First-principles data

clean (001) face of HfO₂ in the monoclinic phase, surface Hf atom (bonded to 5 O, and to F of the adsorbate; 0.8 Å below the adsorbate-free surface's top heavy atom) beside reacted F2 (split into 2 × F (on Hf)), coverage 0.95 per nm²
functional: HSE06 ΔSCF on r2SCAN+rVV10 geometries
remark: its lab check passed, but had no case like this; the surface is metastable, as it has a lower form; other products may be lower; less sure for a transition metal in a compound
Hf 4f7/2 BE shift from the substrate signal: -0.02 eV